Simulation summary

Task: estimate the r2SCAN + spin-orbit coupling result for CoLi5Cl8 (Cmmm, no. 65).
Answer: valence spin splitting 0.00 meV, valence spin splitting coefficient α 0.00 eV Å, conduction spin splitting 0.00 meV and conduction spin splitting coefficient α 0.00 eV Å

Task: estimate the DFT (r2SCAN) result for MoGe (P2_13, no. 198).
Answer: states at the Fermi level 0.67 per eV per atom